r²SCAN gives a neutral Ge vacancy (site 1 of 3) in Ca2Pt3PdGe4 (P-4m2) (30-atom cell) an average outward movement of the atoms coordinating the defect site of 0.042 angstrom and a maximum host-atom displacement of 0.084 angstrom.

LDA predicts that the (001) surface of RbFeS2 (C2/c) (9.5 Å film) (remark: doubtful: the gap is so narrow that the bands may be crossed or inverted) has a theoretical electronic band gap of 0.10 eV.